Simulation summary

MoRu3 [P63/mmc, hexagonal], +3% biaxial strain parallel to (0001), zero out-of-plane strain
functional: GGA-PBE
density of states N(E) averaged over approximately EF ± 0.2 eV: 1.060 states/eV per atom
E(ε) − E(0): 50.95 meV per atom
mean in-plane stress σ∥ (positive = tensile): 17.38 GPa

Sc2In3GaN6 [P4mm, tetragonal], uniaxial strain ε = -2.4% along [001]
functional: GGA-PBE
mean ε_trans: 0.809 %

LiAuSb [P-43m, cubic]
functional: PET-OMAD-S (machine-learned potential)
cell volume per atom: 21.6 Å3/atom

Pt2S3Se [P3m1, trigonal]
functional: r²SCAN+rVV10
hole eff. mass (directional harmonic avg.): 1.084 m_e